Computed values

- gas-phase reaction WF6 + cyclo[NHSiH2NHSiH2] → W(cyclo[NSiH2NHSiH2])F5 + HF, second reactant: a molecular model of a silazane ring of two Si; surface modeled: silicon nitride: r²SCAN-D4//ωB97X-D3(BJ) (remark: not checked against measurements; a structure keeps a stray imaginary mode) enthalpy barrier at 298 K with respect to the free reactants on the singlet potential energy surface 76.3 kJ/mol
- the gas-phase ligand exchange TiI4 + SiCl4 → TiClI3 + SiCl3I: r²SCAN-D4//ωB97X-D3(BJ) (remark: not checked against measurements) enthalpy barrier at 298 K with respect to the free reactants on the singlet potential energy surface 126.7 kJ/mol
- gas-phase protolysis Ir(MeCp)(chd) + HCl → Ir(chd)Cl + MeCpH, MeCpH: 1-methylcyclopentadiene, chd: 1,3-cyclohexadiene: PW6B95-D3(BJ)//ωB97X-D3(BJ) (remark: the same calculation in ωB97M-V missed its lab check on activation energies) enthalpy barrier at 298 K with respect to the free reactants on the singlet potential energy surface 109.2 kJ/mol
- reaction of ScBr₃ with Si₂H₆ to form Sc(SiH₃)Br₂ and SiH₃Br in the gas phase: PW6B95-D3(BJ)//ωB97X-D3(BJ) (remark: not checked against measurements; the saddle lies below the separated products) enthalpy barrier at 298 K with respect to the free reactants on the singlet potential energy surface 83.4 kJ/mol
- gas-phase protolysis Mo(CH2CHCH2)Cp(CO)2 + HCOOH → Mo(CH2CHCH2)(HCOO)(CO)2 + CpH: r²SCAN-D4//ωB97X-D3(BJ) (remark: the same calculation in ωB97M-V missed its lab check on activation energies; part of the path wasn't followed, so the barrier may be higher) enthalpy barrier at 298 K with respect to the free reactants on the singlet potential energy surface 117.2 kJ/mol
- bimolecular gas-phase abstraction step CH₃ + SiCl₄ → CH₃Cl + SiCl₃: PW6B95-D3(BJ)//ωB97X-D3(BJ) (remark: the same calculation in ωB97M-V missed its lab check on activation energies) ΔH‡(298 K) relative to separated reactants on the doublet surface 113.0 kJ/mol
- gas-phase ligand exchange between Rh(CH₂CHCH₂)₃ and SiH₂I₂ to form Rh(CH₂CHCH₂)₂I and SiH₂ICH₂CHCH₂: PW6B95-D3(BJ)//ωB97X-D3(BJ) (remark: not checked against measurements) enthalpy barrier at 298 K with respect to the free reactants on the singlet potential energy surface 16.9 kJ/mol
- gas-phase reaction GaH2(NHtBu) → GaH + tBuNH2: CCSD(T)//PBE0-D3(BJ) (remark: not checked against measurements) enthalpy of activation at 298 K (one step) 240.5 kJ/mol